Calculated properties

* rutile SnO2 (P42/mnm), Ga on Sn's site next to Zn on Sn's site, charge -2, spin 1/2, about Cs symmetry, nucleus: Sn with 6 O at 2.05 to 2.09 Å, 3.63 Å from the atom with the most spin: PBEsol on HSE06 geometries (remark: the isotropic part lacks core polarization) isotropic ¹¹⁹Sn hyperfine coupling a 30.0 MHz, axial ¹¹⁹Sn hyperfine coupling b (A∥ = a + 2b) -0.32 MHz